DFT results

ωB97X-D3(BJ) predicts that the prereaction complex for the ligand exchange ScBr3(g) + Ga(CH3)3(g) → Sc(CH3)Br2(g) + Ga(CH3)2Br(g) (total electron spin 0) has a separation of the gallium and bromine atoms between which the reaction forms a bond of 5.42 Å and a Mayer bond order of the new Ga–Br bond made by the reaction of 0.00.